- Ti3RuAl2 (P4/mmm): MACE-MPA-0 (machine-learned potential) G_H 48.97 GPa, VRH-averaged elastic modulus E 129.0 GPa, elastic tensor component C11 212.0 GPa, elastic tensor component C12 63.92 GPa, elastic tensor component C13 102.7 GPa, elastic tensor component C33 120.4 GPa